{"compound": "a 4-layer stack of MoS2 in AbA CaC AbA BaB stacking", "system": "sites lettered from the bottom, anions in capitals", "method": "rev-vdW-DF2", "remark": "not checked against measurements; this method probably binds layers somewhat too strongly", "per-interface interlayer cohesive energy [meV Å⁻²]": 22.69}